## reduced-density amorphous InGaZnO4 (ρ = 4.75 g cm⁻³), O atom (bonded to 3 In and 1 Zn; 3.71 Å from the defect) at an O vacancy holding one H (charge -1; as H on metal; the missing O was bonded to 1 In, 1 Ga and 1 Zn; nearest metals In at 2.0 Å, Zn at 2.0 Å, Ga at 2.0 Å, Ga at 3.0 Å and Zn at 3.7 Å)
r2SCAN meta-GGA results
remark: such values missed their lab check; a learned potential made the glass; it may ionize in a larger cell; metals trap two of the electrons, and in HSE06 such forms are almost never as stable as charge +1
¹⁷O quadrupole coupling C_Q (eQV_zz/h): -2.49 MHz
quadrupolar asymmetry parameter η_Q: 0.61